We ran r2SCAN+rVV10 on rev-vdW-DF2 geometries on an ordered monolayer of the alcohol C18H38O (R-OH → RO* + ½ H2, R = octadecyl) on bare (110)-oriented molybdenum surface (remark: this kind of calculation missed its lab check) and found that its packing density with the lowest energy per molecule (out of 3.58, 4.09 and 4.77) is 3.58 molecules/nm². We ran optB88-vdW on rev-vdW-DF2 geometries on an ordered monolayer of the carboxylic acid C13H10O2 (R-COOH → RCOO* + H*, R = biphenyl-4-yl, H* on a surface anion) on clean (-111) surface of monoclinic HfO2 (remark: this kind of calculation missed its lab check) and found that its packing density with the lowest energy per molecule (out of 2.29 and 4.58) is 2.29 molecules/nm². We ran optB88-vdW on rev-vdW-DF2 geometries on an ordered monolayer of the sulfonic acid C12H26O3S (R-SO3H → RSO3* + ½ H2, R = dodecyl) on bare (110)-oriented tungsten surface (remark: this kind of calculation missed its lab check) and found that its packing density with the lowest energy per molecule (out of 3.54, 4.04 and 4.72) is 4.72 molecules/nm². When an ordered monolayer of the thiol C11H25NS (R-SH → RS* + ½ H2, R = 11-aminoundecyl) on bare Ru(0001) is calculated with r2SCAN+rVV10 on rev-vdW-DF2 geometries (remark: this kind of calculation missed its lab check), the packing density with the lowest energy per molecule (out of 3.97, 4.54 and 5.29) is 3.97 molecules/nm². When an ordered monolayer of the silanetriol C8H20O3Si (O-H* + R-Si(OH)3 → O-Si(OH)2R* + H2O, R = octyl) on 4H-SiC(0001), with one OH on each top Si atom is calculated with BEEF-vdW on rev-vdW-DF2 geometries (remark: this kind of calculation missed its lab check; on the hexagonally stacked one of this polytype's two terraces; the silanes aren't cross-linked), the packing density with the lowest energy per molecule (out of 3.49, 4.07 and 4.88) is 3.49 molecules/nm². When an ordered monolayer of the thiol C11H24S (R-SH → RS* + H*, R = undecyl, H* on a surface anion) on clean (001) surface of monoclinic WO3 is calculated with r2SCAN+rVV10 on rev-vdW-DF2 geometries (remark: this kind of calculation missed its lab check; at one density or more, protons moved, so the layer isn't quite the equation's product), the packing density with the lowest energy per molecule (out of 1.84 and 3.69) is 3.69 molecules/nm². When an ordered monolayer of the thiol C12H26S (R-SH → RS* + ½ H2, R = dodecyl) on bare (100)-oriented copper surface is calculated with BEEF-vdW on rev-vdW-DF2 geometries (remark: this kind of calculation missed its lab check; without the metal adatoms that real thiolates bind), the packing density with the lowest energy per molecule (out of 3.94, 4.51 and 5.26) is 4.51 molecules/nm². When an ordered monolayer of the thiol C18H38S (R-SH → RS* + ½ H2, R = octadecyl) on bare (111)-oriented platinum surface is calculated with BEEF-vdW on rev-vdW-DF2 geometries (remark: this kind of calculation missed its lab check), the packing density with the lowest energy per molecule (out of 3.75, 4.28 and 5) is 3.75 molecules/nm². When an ordered monolayer of the amine C6H7N (R-NH2 → RNH2*, R = phenyl) on bare Co(0001) is calculated with BEEF-vdW on rev-vdW-DF2 geometries (remark: this kind of calculation missed its lab check), the packing density with the lowest energy per molecule (out of 3.17, 3.81 and 4.76) is 3.17 molecules/nm². When an ordered monolayer of the thiol C4H10S (R-SH → RS* + H*, R = butyl, H* on a surface anion) on clean (-111) surface of monoclinic ZrO2 is calculated with BEEF-vdW on rev-vdW-DF2 geometries (remark: this kind of calculation missed its lab check; at one density or more, protons moved, so the layer isn't quite the equation's product), the packing density with the lowest energy per molecule (out of 2.25 and 4.51) is 2.25 molecules/nm². We ran r2SCAN+rVV10 on rev-vdW-DF2 geometries on an ordered monolayer of the thiol C6H5F9S (R-SH → RS* + H*, R = 1H,1H,2H,2H-perfluorohexyl, H* on a surface anion) on pristine α-Al2O3(0001) (remark: this kind of calculation missed its lab check) and found that its packing density with the lowest energy per molecule (out of 2.04, 2.56 and 3.41) is 2.04 molecules/nm². We ran r2SCAN+rVV10 on rev-vdW-DF2 geometries on an ordered monolayer of the thiol C12H23F3S (R-SH → RS* + H*, R = 12,12,12-trifluorododecyl, H* on a surface anion) on clean Cu2O(111) surface (remark: this kind of calculation missed its lab check; a non-stoichiometric surface may be more stable; at one density or more, includes a rearrangement of the surface) and found that its packing density with the lowest energy per molecule (out of 2.15 and 3.23) is 2.15 molecules/nm². We ran optB88-vdW on rev-vdW-DF2 geometries on an ordered monolayer of the thiol C12H26S (R-SH → RS* + H*, R = dodecyl, H* on a surface anion) on bare rutile TiO2(110) (remark: this kind of calculation missed its lab check; sensitive to the slab's thickness; at one density or more, not every molecule is bonded to the surface; at one density or more, protons moved, so the layer isn't quite the equation's product) and found that its packing density with the lowest energy per molecule (out of 2.61, 3.49 and 5.23) is 3.49 molecules/nm². We ran rev-vdW-DF2 on an ordered monolayer of the thiol C6H6S (R-SH → RS* + ½ H2, R = phenyl) on bare Ag(111) (remark: this kind of calculation missed its lab check; without the metal adatoms that real thiolates bind) and found that its packing density with the lowest energy per molecule (out of 3.47, 3.97 and 4.63) is 3.47 molecules/nm². We ran rev-vdW-DF2 on an ordered monolayer of the thiol C18H38S (R-SH → RS* + ½ H2, R = octadecyl) on clean TiN(100) surface (remark: this kind of calculation missed its lab check) and found that its packing density with the lowest energy per molecule (out of 3.2, 3.74 and 4.48) is 4.48 molecules/nm². When an ordered monolayer of the carboxylic acid C19H38O2 (R-COOH → RCOO* + ½ H2, R = octadecyl) on bare (111)-oriented gold surface is calculated with r2SCAN+rVV10 on rev-vdW-DF2 geometries (remark: this kind of calculation missed its lab check; without the herringbone reconstruction), the packing density with the lowest energy per molecule (out of 3.92, 4.58 and 5.49) is 5.49 molecules/nm². When an ordered monolayer of the thiol C12H26S (R-SH → RS* + ½ H2, R = dodecyl) on bare (110)-oriented tantalum surface is calculated with BEEF-vdW on rev-vdW-DF2 geometries (remark: this kind of calculation missed its lab check), the packing density with the lowest energy per molecule (out of 3.72, 4.35 and 5.21) is 4.35 molecules/nm². When an ordered monolayer of the phosphonic acid C12H27O3P (R-PO(OH)2 → RPO3H* + ½ H2, R = dodecyl) on bare Ir(111) is calculated with rev-vdW-DF2 (remark: this kind of calculation missed its lab check), the packing density with the lowest energy per molecule (out of 3.93, 4.49 and 5.24) is 3.93 molecules/nm².